[HSE06 on r2SCAN geometries] ZnTe (F-43m) with Sb on 6.25% of the Te sites (1.1×10²¹ cm⁻³), periodic array of neutral dopants, at the undoped r2SCAN+rVV10 lattice, no spin-orbit coupling (remark: not checked against measurements): E_VBM − EF (pristine host, rigid bands, equal hole concentration) = 0.255 eV, rigid-band DOS at EF of the host at the same p-type carrier concentration = 6.8e+21 per eV per cm³